{"compound": "ordered Hf0.5Zr0.5O2", "space_group": "Pc", "system": "C_O defect, O position, neighbour shell 2 Hf + 2 Zr averaging 2.19 Å, spin moment 0 μB at q = +4, 1 μB at q = +3, metastable at q = +4", "method": "DD-r2SCAN", "remark": "it has rearranged away from the named sites; such values missed their lab check", "emission width at 0 K (electron capture at charge +4) [eV]": 0.57}
{"compound": "zinc blende AlN with In on 4.17% of the cation sites and Lu on 4.17% of the cation sites", "system": "stress-free, one quasi-random Al44In2Lu2N48 cell", "method": "r2SCAN+rVV10", "remark": "not checked against measurements", "energy relative to the wurtzite phase [meV per formula unit]": 50.1}
{"compound": "a-SiO2 surface at a coverage of 4.1 F nm⁻²", "system": "etch step (*O)2SiF2 + FNO(g) → (*O)SiF3 + *ONO (FNO breaking the Si-O back bond; once the site has reacted with 1 HF), cleavage of the 1.60 Å bond of the Si initially coordinated by F at 1.56 and 1.57 Å and O at 1.60 and 1.60 Å, cell area 1.45 nm²", "method": "transition-state theory on HSE06-D3(BJ)//r2SCAN+rVV10 with a ωB97M-V cluster correction", "remark": "r2SCAN+rVV10 missed its lab check on barriers; a lower path may exist; one patch of a glass that a learned potential made; one site of one small amorphous model; the surface is metastable, as it has a lower form", "log10 of the rate of crossing the barrier in s⁻¹ (from the gas at 1 Torr, per free site, 25 °C)": -1.8, "log10 of the rate of crossing the barrier in s⁻¹ (from the gas at 1 Torr, per free site, 250 °C)": -0.7, "log10 of the rate of crossing the barrier in s⁻¹ (from the gas at 1 Torr, per free site, 600 °C)": 0.0, "log10 of the rate constant of crossing the barrier in s⁻¹ (from the adsorbed state, 25 °C)": 4.9, "log10 of the rate constant of crossing the barrier in s⁻¹ (from the adsorbed state, 250 °C)": 7.5, "log10 of the rate constant of crossing the barrier in s⁻¹ (from the adsorbed state, 600 °C)": 8.9}
{"compound": "gaseous Cr(CO)5(PH3)⁺", "system": "doublet, cation of: pentacarbonyl(phosphine)chromium", "method": "ωB97X-D3(BJ)", "largest C-Cr-P angle [degrees]": 178}
{"compound": "S_Si–H complex near the Si(001)/Si3N4 interface", "system": "3.3 Å from interface 1 on the Si side", "method": "HISS", "remark": "one site in one model; includes a wider rearrangement of the stack; not checked against measurements", "binding energy (positive if bound) relative to a free H atom (charge 0 before and after) [eV]": 3.35, "binding energy (positive if bound) relative to a free H atom (Fermi level at the CBM of Si) [eV]": 3.50}
{"compound": "an intermediate of the gas-phase ligand exchange AlF3 + SnCl4 → AlClF2 + SnCl3F", "system": "singlet, with both the old and the new bonds", "method": "PW6B95-D3(BJ)//ωB97X-D3(BJ)", "remark": "not checked against measurements", "enthalpy at 298 K relative to the separated reactants [kJ/mol]": -71.2}
{"compound": "an extra Ge atom in amorphous SiBCN with 8% H", "system": "mean over cells' lowest sites", "method": "PBEsol on r2SCAN geometries", "remark": "not checked against measurements; the glass is a bond-switching model; the guest binds to a flaw of the glass in some cells; this method may prefer other sites; a charge between them is left out, as it didn't stay on the guest", "transition level above valence band (+2/0) [eV]": 0.49}
{"compound": "fluorine at the Σ5 (310)[001] symmetric tilt grain boundary in fcc gold", "system": "solute swapped for an Au atom 1.9 Å from the plane of the boundary, one per 0.54 nm² of boundary area", "method": "DFT (r2SCAN)", "remark": "this method missed its lab check", "segregation energy from a substitutional site in bulk Au (negative if bound) [eV]": -0.16}
{"compound": "CH3CH2I* → C2H5* + I* on EtCp-precovered Ir(111) (1.9 EtCp/nm²)", "system": "1.61 nm² surface supercell", "method": "harmonic transition-state theory on RPBE//rev-vdW-DF2", "remark": "any barrier to entering the layer is left out; further bonds break past the saddle", "log10 of the reaction probability per collision from the gas (300 °C, if the layer doesn't block it)": -7.6}
{"compound": "interstitial Pd in amorphous Si3N4", "system": "total cell charge 0, mean over cells of the lowest-energy site", "method": "r2SCAN+rVV10 on r2SCAN geometries", "remark": "not checked against measurements; a learned potential made the glass; the guest binds to a flaw of the glass in some cells; the glass settled further in some cells", "solution energy (against bulk Pd) [eV]": 1.01, "solution energy (against a free Pd atom) [eV]": -3.43}
{"compound": "hydroxylated α-Al2O3(0001), with 15.3 bridging OH per nm²", "system": "band of the O-H stretch of hydrogen-bonded OH bonded to two Al (mixed with the O-H stretch of weakly hydrogen-bonded OH bonded to two Al; one mode per cell) at the reacting site after the step O-H* + SiH2Cl2 → O-SiH2Cl* + HCl, 1.4 nm² cell", "method": "rev-vdW-DF2", "remark": "the product may have lower forms", "mean length of the stretching bonds [Å]": 0.970}
{"compound": "baddeleyite (ZrO2)", "system": "Ga_Zr defect, charge +1, spin 1, about C1 symmetry, nucleus: O with 3 Zr at 2.03 to 2.18 Å, 2.89 Å from the atom with the most spin", "method": "DD-PBE0 on HSE06 geometries", "remark": "a lower, rearranged state exists", "isotropic ¹⁷O hyperfine coupling a [MHz]": -2.21, "axial ¹⁷O hyperfine coupling b (A∥ = a + 2b) [MHz]": -2.58, "quadrupole coupling eQVzz/h of ¹⁷O [MHz]": -0.99, "net spin on the atom (in its Voronoi cell) [electrons]": 0.028}
{"compound": "W(110) (clean surface)", "system": "surface W atom (bonded to 10 W, and to 2 C and Mo of the adsorbate; 0.1 Å above the adsorbate-free surface's top heavy atom) beside intact adsorbed Mo(C6H6)2, adsorbed at a surface density of 0.88 × 10¹⁴ per cm²", "method": "PBEsol ΔSCF on r2SCAN+rVV10 geometries", "remark": "its lab check passed, but had no case like this; partly dissociated, with a bond stretched by over 18%", "core-level W 4f7/2 binding energy (from the Fermi level, calibrated to one measured line) [eV]": 31.37, "core-level W 4f7/2 binding-energy shift (relative to the substrate's own line) [eV]": -0.02}
{"compound": "Sb2Te3", "system": "Sb recoil, tetradymite-type (R-3m), 6-fold Te coordination of the PKA, 140 atoms, 0 K, r2SCAN+rVV10 lattice constants, PKA direction [-0.38 -0.62 1 0.15] in four-index hexagonal notation, 31° from the nearest PKA→neighbour bond vector, passing 1.5 Å from the Te atom 2.6 Å along its path", "method": "r2SCAN molecular dynamics", "remark": "not checked against measurements; from the kinematics of one head-on collision with a free atom", "minimum Xe ion energy to give the threshold recoil (for any lasting damage) [eV]": 7.25, "minimum electron energy to give the threshold recoil (for any lasting damage) [keV]": 309}
{"compound": "initially unpassivated silicon (111), 2×2 adatom model with rest atoms, after adsorbing 15.6 fluorine atoms per nm²", "system": "reaction HF(g) → F(surface) + 1/2 H2(g), surface unit cell of 1.53 nm²", "method": "r2SCAN+rVV10", "remark": "this method missed its lab check on metals; a rebuilt layer, which a real surface needn't reach", "mean reaction energy (from zero up to this coverage) [eV]": -1.65}
{"compound": "tetragonal (P4mm) PbZr0.5Ti0.5O3(001) sandwiched between short-circuited Ir(001) electrodes", "system": "16 cation planes thick, ending in (Zr,Ti)O2 below and PbO above, ordered alloy, fcc Ir strained to fit the film, abrupt single-domain model, polarized toward the top interface, planes counted from the interface that the polarization points away from", "method": "r2SCAN+rVV10", "remark": "not checked against measurements", "out-of-plane polar cation-anion offset in cation plane 13 [Å]": 0.37, "out-of-plane polar cation-anion offset in cation plane 14 [Å]": 0.48, "out-of-plane polar cation-anion offset in cation plane 15 [Å]": 0.37, "out-of-plane polar cation-anion offset in cation plane 16 [Å]": 0.53}
{"compound": "wurtzite GaN", "space_group": "P63mc", "system": "V_N–Zn_Ga, defect charge of 0", "method": "DFT (r2SCAN)", "remark": "such values missed their lab check, which had only other elements", "initial-state Ga 2p binding-energy shift from the perfect crystal (mean over 3 atoms 2.4 Å from the defect's centre) [eV]": 0.57, "initial-state Ga 2p binding-energy shift from the perfect crystal (mean over 3 atoms 4.0 Å from the defect's centre) [eV]": -0.10}
{"compound": "CH2OH* dissociation into CH2* and OH* on the Co/Si-terminated CoSi2(110) surface", "method": "harmonic transition-state theory on RPBE//rev-vdW-DF2", "log10 of the forward rate constant in s⁻¹ (200 °C)": 9.0, "log10 of the forward rate constant in s⁻¹ (300 °C)": 9.7, "log10 of the forward rate constant in s⁻¹ (400 °C)": 10.3, "log10 of the backward rate constant in s⁻¹ (300 °C, per site at unit coverages)": -3.6}
{"compound": "a-GaZnO (Ga:Zn = 2:1)", "system": "Zn atom (bonded to 4 O; to 5 O without the defect; 3.93 Å from the defect) at an O vacancy (charge 0; the missing O was bonded to 3 Ga; nearest metals Ga at 1.3 Å, Ga at 1.8 Å, Ga at 2.9 Å, Zn at 3.4 Å and Ga at 3.5 Å)", "method": "LAK on r2SCAN geometries", "remark": "such values missed their lab check; a learned potential made the glass; includes a lasting rearrangement of the glass", "quadrupole coupling C_Q of ⁶⁷Zn [MHz]": 32.4}
{"compound": "cleavage of the Y–O bond by aqueous HF2⁻ in the YCl2(H2O)-OY(OH)2(H2O) cluster model of Y2O3", "system": "explicit solvation by 3 extra H2O, etchant conc. 1 M, alternate mechanism to the lowest found, via initial addition of the new ligand to the metal", "method": "ωB97M-V/C-PCM//B3LYP-D4", "remark": "this method missed its lab check; the metal has fewer neighbors than in many solids, so may react far more easily than its film; the metal may hold too few waters; ωB97M-V's barriers on metals are below measured ones; forms with a further bridge, which can be much lower, were left out", "Gibbs energy barrier at 25 °C (largest rise from the reactants or any minimum reached first) [kJ/mol]": 59.8}
{"compound": "SiH2I on Si-terminated TaSi2(10-12) with 3.9 preadsorbed N(CH3)2 per nm²", "system": "1.53 nm² surface supercell", "method": "r2SCAN+rVV10//rev-vdW-DF2", "remark": "the same calculation in rev-vdW-DF2 missed its lab check on clean surfaces; the surface itself rearranges; the layer rearranges into a higher form than its reference, and a lower one may exist; an adsorbed state may be short-lived", "formation energy (against SiH4(g), HI(g) and H2(g)) [eV]": -1.29, "change in adsorption energy from the clean surface (positive if weaker) [eV]": 0.58}
{"compound": "Al adatom on Ru(10-10)", "method": "transition-state theory on RPBE with PBEsol's prefactor", "remark": "the same calculation in r2SCAN+rVV10 missed its lab check on barriers; the program warned about an electronic state; the slab's magnetism may be an artefact", "rate per path of hopping in the second easiest direction (25 °C) [s⁻¹]": 0.00015, "rate per path of hopping in the second easiest direction (100 °C) [s⁻¹]": 0.31, "rate per path of hopping in the second easiest direction (250 °C) [s⁻¹]": 1800, "rate per path of hopping in the second easiest direction (400 °C) [s⁻¹]": 220000}
{"compound": "HfF4(100)", "system": "ligand transfer F* + AlCl(CH3)2 → CH3* + AlFCl(CH3), which hands CH3 to a top Hf atom (originally bonded to 6 F; already with 2 CH3 in place of as many F), 1.52 nm² cell", "method": "HSE06-D3(BJ)//r2SCAN+rVV10", "remark": "r2SCAN+rVV10 missed its lab check on barriers; a lower path may exist; the barrier may be largely the molecule's release from another site", "activation barrier (from the adsorbed state) [eV]": 2.17, "transition-state energy (relative to the separated reactants) [eV]": 0.66}
{"compound": "substrate-free 1L 2H-MoSe2 with one Zr adatom", "method": "rev-vdW-DF2", "remark": "the same atoms are lower as another defect; not checked against measurements", "binding energy of the free neutral atom to the sheet (positive if bound) [eV]": 2.61}